Calculated properties

BiGaO3 (R3c) by r²SCAN -> modulus of rigidity (G) 39 GPa, Young's modulus 105 GPa
Gd2CBr (P6_3/mmc) by r²SCAN -> modulus of rigidity (G) 46.1 GPa, Young's modulus 114 GPa
NaEuS2 (R-3m) by r²SCAN+rVV10 -> modulus of rigidity (G) 27.8 GPa, Young's modulus 69 GPa
ScTiRu2 (Fm-3m) by r²SCAN -> modulus of rigidity (G) 84.2 GPa, Young's modulus 220 GPa
Tc2CoBe3 (P63/mmc) by r²SCAN -> modulus of rigidity (G) 155 GPa, Young's modulus 385 GPa
LiNO3 (R-3c) by r²SCAN -> modulus of rigidity (G) 31.1 GPa, Young's modulus 76 GPa
V2Ru4BeAs (P4/mmm) by r²SCAN -> modulus of rigidity (G) 125 GPa, Young's modulus 323 GPa
LaGa2Ge2 (P-3m1) by r²SCAN -> modulus of rigidity (G) 31 GPa, Young's modulus 81 GPa
Hf4ReOs4Sn (R-3m) by r²SCAN -> modulus of rigidity (G) 113 GPa, Young's modulus 291 GPa
T2-MgAl2C2 by r²SCAN -> modulus of rigidity (G) 101 GPa, Young's modulus 245 GPa
BaPd2Ge2 (I4/mmm) by r²SCAN -> modulus of rigidity (G) 22 GPa, Young's modulus 58 GPa
BaLaAgTe3 (Cmcm) by r²SCAN+rVV10 -> modulus of rigidity (G) 15 GPa, Young's modulus 39 GPa